Calculated properties

ZrTaHfSi6 (P2, no. 3)
functional: r²SCAN
mean distance from the Zr site to its 10 nearest neighbours: 2.776 Å

MoZrTiSi6 (P2, no. 3)
functional: r²SCAN
mean distance from the Zr site to its 10 nearest neighbours: 2.728 Å